* W2SSe3 (P3m1): GGA-PBEsol theoretical minimum vertical band gap 1.309 eV
* In2SeS (P-3m1): MACE-MPA-0+D3(BJ) (machine-learned potential) bulk elastic modulus 33 GPa
* Co2Al (P-3m1): r²SCAN formation energy per atom -0.34 eV per atom
* Li2TaNbO6 (R3), +0.8% (0001) biaxial strain: GGA-PBEsol (remark: doubtful) electron effective mass m* 1.20 m0
* cubic strontium zirconium trioxide: HSE theoretical energy gap 4.70 eV
* SnSi3 (P3m1): LDA (remark: without LO-TO splitting) maximum zone-center phonon frequency (no LO-TO splitting) 484 cm^-1
* Sn3N4 (P31c): GGA-PBE (remark: doubtful: it includes the strain energy of another functional's geometry) formation energy per atom 0.33 eV per atom
* MoReS4 (Pm): PBE+D3(BJ) N(E) within ~0.2 eV of E_F 0.467 states/eV per atom
* NiRu (P4/mmm), at the lattice parameters of NiFe: WC theoretical energy gap 0.00 eV
* Na3Y3Se5S (Cm), at 4 GPa: GGA-PBEsol (remark: without LO-TO splitting) maximum zone-center phonon frequency (no LO-TO splitting) 258 cm^-1
* InGa3Se2S2 (P3m1): PBE+D3(BJ) formation energy per atom -0.59 eV per atom
* CoAg (P-6m2), FM ordering: revPBE total magnetic moment per atom 0.87 μB per atom
* NiZnAl2 (P2_1/m), +2% (010) biaxial strain, out-of-plane dimension fixed: GGA-PBE N(E) within ~0.2 eV of E_F 0.312 states/eV per atom, strain energy E_s 8.330 meV atom⁻¹, average in-plane stress (tensile positive) 4.651 GPa
* Mg3Zn2O5 (I4/mmm), under an applied pressure of 20 GPa: r2SCAN+rVV10 theoretical minimum vertical band gap 4.364 eV
* Ge3Si3P8 (C2): PET-MAD-S 1.6 (machine-learned potential) formation energy per atom 0.11 eV per atom
* Au2PbP2 (Cmcm): PET-OMAD-S (machine-learned potential) formation energy per atom -0.15 eV per atom